First-principles data

amorphous Si3N4 with surface densities of 4.3 NH2 and 4.3 NH per nm², tetrakis(tert-butoxo)hafnium adsorbed, 2.33 nm² periodic slab, gas held at 10 Pa; transition-state theory on ωB97M-V//r2SCAN+rVV10 (remark: not checked against measurements; one patch of a glass that a learned potential made; the slab has a lower form); log10 θ_eq of the intact molecule at 250 °C, neglecting reactions: -4.6
clean TiN(100), tricarbonyl(trimethylenemethane)ruthenium adsorbed on a full inhibitor layer of benzenethiol (bound by PhSH → C6H5S* + ½ H2; 2.8 per nm²), 1.78 nm² periodic slab, gas held at 10 Pa; transition-state theory on rev-vdW-DF2//r2SCAN+rVV10 (remark: not checked against measurements; its electronic state is in doubt; with estimated vibrations); log10 θ_eq of the intact molecule at 250 °C, neglecting reactions: -10.2
clean (0001) facet of Ru, (cyclopentadienyl)tris(dimethylamido)hafnium adsorbed on a full inhibitor layer of trimethylamine (bound by NMe3 → C3H8N* + ½ H2; 3.2 per nm²), 1.57 nm² periodic slab, gas held at 10 Pa; transition-state theory on rev-vdW-DF2//r2SCAN+rVV10 (remark: not checked against measurements; with estimated vibrations); log10 θ_eq of the intact molecule at 250 °C, neglecting reactions: -9.3
amorphous SiO2 with 4.1 OH/nm², tetrakis(dimethylamido)zirconium adsorbed on a full inhibitor layer of acetic acid (bound by AcOH + OH* → C2H3O2* + H2O; 3.4 per nm²), less one molecule per cell,, 1.45 nm² periodic slab, gas held at 10 Pa; transition-state theory on rev-vdW-DF2//r2SCAN+rVV10 (remark: not checked against measurements; one patch of a glass that a learned potential made; the slab has a lower form; with estimated vibrations); log10 θ_eq of the intact molecule at 250 °C, neglecting reactions: -11.4
amorphous TiO2 with 4.1 OH per nm², tetrakis(dimethylamido)hafnium adsorbed on a full inhibitor layer of butanethiol (bound by BuSH + OH* → C4H9S* + H2O; 2.7 per nm²), less one molecule per cell,, 1.46 nm² cell, gas at 10 Pa; transition-state theory on r2SCAN+rVV10 (remark: not checked against measurements; one patch of a glass that a learned potential made; with estimated vibrations); log10 θ_eq of the intact molecule at 250 °C, neglecting reactions: -1.1
Si(100)-(2×1) with Cl-Si-Si-Cl surface dimers (one Cl per dimer atom), tricarbonyl(2,3-dimethylbutadiene)ruthenium adsorbed, 1.18 nm² periodic slab, gas held at 10 Pa; transition-state theory on HSE06-D3(BJ)//r2SCAN+rVV10 (remark: not checked against measurements); log10 θ_eq of the intact molecule at 250 °C, neglecting reactions: -9.3
(0001) surface of wurtzite CoO bearing 5.7 bridging OH groups per square nanometre, representing cobalt native oxide, MoCl5 adsorbed on a full inhibitor layer of acetylacetone (enol) (bound by Hacac + OH* → C5H7O2* + H2O; 2.8 per nm²), 1.40 nm² periodic slab, gas held at 10 Pa; transition-state theory on optB88-vdW//r2SCAN+rVV10 (remark: not checked against measurements; a surface atom is drawn up, over an unknown barrier; its electronic state is in doubt; this method nearly closes the oxide's gap; with estimated vibrations); log10 θ_eq of the intact molecule at 400 °C, neglecting reactions: 0.0
amorphous Ta2O5 with 4.7 OH/nm², MoCl5 adsorbed on a full inhibitor layer of aniline (bound by aniline + OH* → C6H6N* + H2O; 3.9 per nm²), 1.27 nm² periodic slab, gas held at 10 Pa; transition-state theory on HSE06-D3(BJ)//r2SCAN+rVV10 (remark: not checked against measurements; its electronic state is in doubt; one patch of a glass that a learned potential made; the adsorbed precursor is ionized, so this holds only at about one per cell; the slab has a lower form; with estimated vibrations); log10 θ_eq of the intact molecule at 400 °C, neglecting reactions: -5.8